First-principles data

1. Ba2Ca2P2S (I4/mmm): r2SCAN+rVV10 average QTAIM charge of Ba 1.34 e, average QTAIM charge of Ca 1.43 e, average QTAIM charge of P -2.02 e, average QTAIM charge of S -1.50 e